Computed values

threefold-coordinated F in 3 nm HfO2 on 1.4 nm SiO2 with a −0.2 V dipole by PBEsol => SiO2-equivalent thickness 2.08 nm